Simulation summary

orthorhombic Pd4Al3 (Immm, orthorhombic)
functional: PBEsol
average DOS within approximately ±0.2 eV of the Fermi level: 0.360 states/eV per atom

tetragonal LaPt3B (P4mm, tetragonal)
functional: LDA
average DOS within approximately ±0.2 eV of the Fermi level: 0.128 states/eV per atom

RhPt (I41/amd)
functional: HSE06
average DOS within approximately ±0.2 eV of the Fermi level: 1.108 states/eV per atom
average vF: 4.616 10⁵ m/s

cubic Hf4P (Pm-3m, cubic)
functional: HSE06
average DOS within approximately ±0.2 eV of the Fermi level: 0.622 states/eV per atom
arithmetic mean of the Voigt and Reuss shear moduli: 72.19 GPa
polycrystalline Young's modulus (Hill): 182.0 GPa
stiffness matrix element C11: 276.4 GPa
stiffness matrix element C12: 52.01 GPa
stiffness matrix element C44: 53.34 GPa

orthorhombic Nb3WSn2 (Amm2, orthorhombic)
functional: r2SCAN
average DOS within approximately ±0.2 eV of the Fermi level: 0.473 states/eV per atom

orthorhombic IrPt (Pmma, orthorhombic), on the lattice of CoPt
functional: LDA
average DOS within approximately ±0.2 eV of the Fermi level: 1.273 states/eV per atom

orthorhombic NbZr3C2N2 (Cmmm, orthorhombic), on the lattice of HfZr3C2N2
functional: BEEF-vdW
average DOS within approximately ±0.2 eV of the Fermi level: 0.344 states/eV per atom

Ta3Mo3Pt2 (R32)
functional: WC
average DOS within approximately ±0.2 eV of the Fermi level: 1.035 states/eV per atom

cubic MgCu4Al (F-43m, cubic), on the lattice of MgCu4In
functional: PBEsol
average DOS within approximately ±0.2 eV of the Fermi level: 0.475 states/eV per atom

tetragonal Cu2ZnSiO4 (I-4, tetragonal)
functional: PBEsol
average DOS within approximately ±0.2 eV of the Fermi level: 0.557 states/eV per atom

tetragonal YRhSi (P4/nmm, tetragonal)
functional: r²SCAN+SOC
average DOS within approximately ±0.2 eV of the Fermi level: 0.587 states/eV per atom

cubic LaAu4Zn (F-43m, cubic), on the lattice of LaPt4Zn
functional: r²SCAN+D3(BJ)
average DOS within approximately ±0.2 eV of the Fermi level: 0.472 states/eV per atom

CrB-type VB, +2.4% biaxial strain in the (100) plane
functional: LDA
average DOS within approximately ±0.2 eV of the Fermi level: 0.337 states/eV per atom
average vF: 3.869 10⁵ m/s

tetragonal TiNbNi (I4mm, tetragonal)
functional: HSE06
average DOS within approximately ±0.2 eV of the Fermi level: 0.403 states/eV per atom
average vF: 4.465 10⁵ m/s

Hf2RhAu3 (P4mm)
functional: LAK
average DOS within approximately ±0.2 eV of the Fermi level: 0.410 states/eV per atom

Hf3CN2 (P-62m)
functional: WC
average DOS within approximately ±0.2 eV of the Fermi level: 0.681 states/eV per atom

orthorhombic La6Cu3Ni (Amm2, orthorhombic), +1% uniaxial strain along [010], other dimensions held
functional: PBEsol
remark: doubtful
average DOS within approximately ±0.2 eV of the Fermi level: 1.105 states/eV per atom

tetragonal CaRuSn (P4/nmm, tetragonal)
functional: LAK
average DOS within approximately ±0.2 eV of the Fermi level: 0.346 states/eV per atom

trigonal Cu2TiAs2 (P-3m1, trigonal), on the lattice of Cu2HfAs2
functional: SG4
average DOS within approximately ±0.2 eV of the Fermi level: 0.298 states/eV per atom

Zr2AlSi2 (Immm)
functional: HSE06
average DOS within approximately ±0.2 eV of the Fermi level: 0.358 states/eV per atom

tetragonal Ru3CuAl4 (P4/mmm, tetragonal)
functional: r²SCAN+SOC
average DOS within approximately ±0.2 eV of the Fermi level: 0.333 states/eV per atom

cubic Cu (Fm-3m, cubic)
functional: HSE06
average DOS within approximately ±0.2 eV of the Fermi level: 0.230 states/eV per atom
average vF: 14.39 10⁵ m/s

monoclinic MgRuSn2O6 (C2/m, monoclinic)
functional: PBEsol
average DOS within approximately ±0.2 eV of the Fermi level: 0.342 states/eV per atom
spin polarisation of the electronic states near the Fermi level: -56.92 %
arithmetic mean of the Voigt and Reuss shear moduli: 49.75 GPa
polycrystalline Young's modulus (Hill): 133.1 GPa
largest local magnetic moment (spin contribution): 0.395 μ_B
Poisson's ratio from the Hill-averaged bulk and shear moduli: 0.337

tetragonal Y3Pd2Al (P4/mmm, tetragonal)
functional: SG4
average DOS within approximately ±0.2 eV of the Fermi level: 0.623 states/eV per atom